Simulation summary

r2SCAN meta-GGA gives KSnIBr2 in Pnma, No. 62 a magnetic moment of 0.00 μB/atom.
r2SCAN+rVV10 predicts that Cs2La3BiTe4 in Cmmm has a magnetic moment of 0.00 μB/atom.
r2SCAN meta-GGA gives CaHf2O5 in Cmcm, No. 63 a magnetic moment of 0.00 μB/atom.
r2SCAN meta-GGA predicts that Ti47VBeGe47 in Pm, No. 6 (remark: the magnetic order is undecided) has a magnetic moment of 0.00 μB/atom.
r2SCAN meta-GGA gives MgHf3N4 in Pm-3m a magnetic moment of 0.00 μB/atom.
r2SCANh predicts that I-copper tungsten sulfide in I-42m, No. 121 has a magnetic moment of 0.00 μB/atom.
r2SCAN+rVV10 gives K3Sr16Sm5SbAsS22 in P1, No. 1 (remark: 4f moments left out) a magnetic moment of 0.00 μB/atom.
r2SCAN meta-GGA predicts that Os3Ga2As5 in I-43m has a magnetic moment of 0.00 μB/atom.
r2SCAN meta-GGA gives Ti3Mo2N6 in R-3m a magnetic moment of 0.00 μB/atom.
r2SCAN+rVV10 predicts that AlGe2As in Pmm2 has a magnetic moment of 0.00 μB/atom.
BEEF-vdW gives Ba3Ta6Si4O26 in P-62m a magnetic moment of 0.00 μB/atom.
r2SCAN meta-GGA predicts that Zr2Nb2Si4Sb2SeS in P4mm, No. 99 has a magnetic moment of 0.00 μB/atom.
r2SCAN meta-GGA gives CaDyOs2Si2 in P4/nmm (remark: 4f moments left out) a magnetic moment of 0.00 μB/atom.
r2SCAN meta-GGA gives Sr2AlVO6 in Fm-3m, No. 225 a magnetic moment of 0.00 μB/atom.
r2SCAN meta-GGA gives Ga12Al11ReN24 in R3, No. 146 a magnetic moment of 0.00 μB/atom.
r2SCANh gives AgAuSe in C2/m a magnetic moment of 0.00 μB/atom.
r2SCANh predicts that La4Ti3O12 in R-3, No. 148 has a magnetic moment of 0.00 μB/atom.
r2SCAN meta-GGA predicts that TiSe3 in P21/m has a magnetic moment of 0.00 μB/atom.
r2SCAN meta-GGA gives Fe13Cu2Si4 in Cmmm, No. 65 a magnetic moment of 1.59 μB/atom.
r2SCAN+rVV10 predicts that Rb13LiAg7Tb7Cl42 in R3, No. 146 (remark: 4f moments left out) has a magnetic moment of 0.00 μB/atom.
r2SCAN meta-GGA gives Li2NiAl in F-43m, No. 216 a magnetic moment of 0.00 μB/atom.
r2SCAN meta-GGA gives Ni8PdPt3Ir4O32 in Pmmm, No. 47 a magnetic moment of 0.01 μB/atom.
r2SCAN+U+rVV10 predicts that CuMgO2 in Cmme, No. 67 has a magnetic moment of 0.00 μB/atom.
r2SCAN meta-GGA predicts that lutetium oxyfluoride in R-3m, No. 166 has a magnetic moment of 0.00 μB/atom.